- amorphous InGaZnO4 (a-InGaZnO4), Ga atom (bonded to 5 O; 3.96 Å from the defect) at an O vacancy holding one H (charge -1; as H on metal; the missing O was bonded to 1 In, 1 Ga and 1 Zn; nearest metals Ga at 1.4 Å, In at 1.7 Å, Zn at 2.2 Å, Zn at 3.3 Å and In at 3.5 Å): r2SCAN (remark: such values missed their lab check; a learned potential made the glass; metals trap two of the electrons, and in HSE06 such forms are almost never as stable as charge +1) ⁷¹Ga C_Q -9.9 MHz, EFG asymmetry parameter η 0.41